DFT results

* monoclinic ordered AlP0.6As0.4 (C2, No. 5), neutral arsenic monovacancy, 30 atoms per supercell, pure elements as reference: r2SCAN defect formation energy 4.61 eV
* RuIrCu, film with its surfaces parallel to the (101) planes, approximately 10 Å thick, with Ni on the outermost Cu sites: vdW-DF-C09 work function Φ 4.67 eV
* orthorhombic Rh5Ge3 (100) surface (Pbam, No. 55), t_film = 10.8 Å: HSE06 work function Φ 4.53 eV
* Mg5YPt (Cmcm), Cd substituting for Mg (10-fold site), 1 in 30: LDA (remark: doubtful: it includes the strain energy of another functional's geometry) substitutional energy -0.32 eV
* tetragonal PdAu8 (110) surface (I4/mmm, No. 139), t_film = 12.2 Å: PBEsol surface energy 1.20 J m⁻²
* HfSn2S3Se3 (R3), sheet, 2 layers: r2SCAN+D3(BJ)-ATM (remark: doubtful) electron affinity (EA) 5.59 eV
* monoclinic Al4InGaN2As4 (Cm, No. 8): PET-OMAD-S (machine-learned potential) volume 19.0 Å³ per atom
* chalcopyrite AgInSe2 (I-42d), (110) surface, 6.4 Å film: SCAN electron affinity (EA) 4.21 eV
* cubic NbPtCu4 (F-43m, No. 216), substitutional zinc impurity at the copper site, 1/16 substitution: HSE06 D(E) averaged from about 0.4 eV below to about 0.4 eV above EF 0.349 states/eV per atom
* orthorhombic CoPd2Pt2Ni4 (Imm2, No. 44): PET-OMat-S (machine-learned potential) volume 13.1 Å³ per atom
* trigonal Y3AuZn2 (P-3m1, No. 164): r2SCAN+rVV10 D(E) averaged from about 0.4 eV below to about 0.4 eV above EF 0.656 states/eV per atom
* cubic YScAgZn (F-43m, No. 216): PET-OMAD-S (machine-learned potential) isotropic shear modulus μ (Hill approximation) 26.87 GPa, E_VRH 71.80 GPa, elastic stiffness constant C11 95.53 GPa, elastic stiffness constant C12 61.81 GPa, elastic stiffness constant C44 36.72 GPa, Poisson's ratio (Voigt–Reuss–Hill average) 0.336
* cubic Ta2VFe (110) surface (Fm-3m, No. 225), t_film = 4.3 Å: r2SCAN surface energy 2.67 J m⁻²
* BiFeO3 (R-3c): HSE06 magnetic moment per atom 1.00 μB per atom; vs experiment: BiFeO3 (perovskite): saturation moment per atom 0.01 μB (in a saturating field, 5 K, weak ferromagnetism of canted antiferromagnet, epitaxial film, SQUID magnetometry)
* monoclinic CaIrB (C2/m, No. 12): HSE06 D(E) averaged from about 0.4 eV below to about 0.4 eV above EF 0.202 states/eV per atom
* orthorhombic IrPTe (010) surface (Pmn21, No. 31), t_film = 19.6 Å: TPSS work function Φ 4.74 eV